At the PBEsol ΔSCF on r2SCAN+rVV10 geometries level, a surface Hf atom (bonded to 5 O, and to O of the adsorbate; 2.9 Å below the adsorbate-free surface's top heavy atom) beside intact adsorbed Ti(OMe)4 on amorphous HfO2 surface at a coverage of 6.7 OH per nm² (areal coverage of 0.84 per square nanometer) (remark: its lab check passed, but had no case like this; one small patch, and a learned potential made the glass; a bond of the surface opens; less sure for a transition metal in a compound) shows a Hf 4f7/2 BE shift from the substrate signal of 0.26 eV.